[r²SCAN] Hf2MnIr (Fm-3m): shortest Hf–Ir bond length = 2.78 angstrom, shortest Hf–Mn bond length = 2.78 angstrom
[r²SCAN] monoclinic Fe₂SbTe₃ (Pm, no. 6): highest spin moment in any atom-centred sphere = 1.45 μ_B
[r²SCAN+rVV10] monoclinic BaBiAs (P2₁/m, no. 11): ΔH_f = -0.91 eV per atom
[r²SCAN shifted to the HSE06 gap] rhombohedral NaLi₂InCl₆ (R3, no. 146): RI at 589 nm (polarization ⊥ c) = 1.76, refractive index n_c at 589 nm = 1.75
[r²SCAN] tetragonal Sc₃Ir₄Zn (P4/mmm, no. 123): ω_p = 5.19 eV, rms band velocity at the Fermi level = 7.84 ×10⁵ m/s, ρλ = 15.2 ×10⁻¹⁶ Ω m², minimum plasma frequency = 4.95 eV, largest intraband plasma frequency = 5.64 eV, ρ_0λ along the best axis = 12.5 ×10⁻¹⁶ Ω m²
[r²SCAN] orthorhombic MgRuB₂ (Pnma, no. 62): n(Ru 4d) per atom summed over filled states = 7.3, occupied Ru 4d band center relative to the Fermi level = -3.28 eV, n(B 2p) per atom summed over filled states = 2.7, occupied B 2p band center relative to the Fermi level = -4.65 eV
[HSE06] monoclinic In₂HfF₆ (C2/m, no. 12): computed E_g^dir = 3.74 eV, bandgap calculated with spin–orbit coupling (SOC) = 3.23 eV, computed direct band gap with SOC = 3.72 eV
[r²SCAN] orthorhombic La₂Cu₅Si₃ (Ibam, no. 72): n(Si 3p) per atom summed over filled states = 3.3, occupied Si 3p band center relative to the Fermi level = -2.88 eV
[r²SCAN] monoclinic ScAu (P2₁/m, no. 11): R at λ = 450 nm = 38 %, R at λ = 550 nm = 53 %, R at λ = 633 nm = 61 %, R at λ = 650 nm = 62 %
[r²SCAN] orthorhombic Na₅CuO₂(OH)₂ (Pnma, no. 62): magnitude of the H quadrupole coupling constant = 0.312 MHz, highest NQR transition frequency for H = 0.235 MHz
[r²SCAN+U] monoclinic Tl₂AgCeCl₆ (P2₁/c, no. 14): mean Bader charge on thallium atoms = 0.78 e, mean Bader charge on silver atoms = 0.66 e, mean Bader charge on cerium atoms = 2.08 e, mean Bader charge on chlorine atoms = -0.71 e
[r²SCAN] tetragonal Y₂Ir₃GaSi₄ (P4̄m2, no. 115): average QTAIM atomic volume of Y = 14.6 Å³, average QTAIM atomic volume of Ir = 25.2 Å³, average QTAIM atomic volume of Ga = 14.7 Å³, average QTAIM atomic volume of Si = 12.3 Å³